Compound	Space group	Functional	Theoretical smallest direct gap [eV]
Pd3Nb2Se8	Pbam	HSE06@PBE	1.074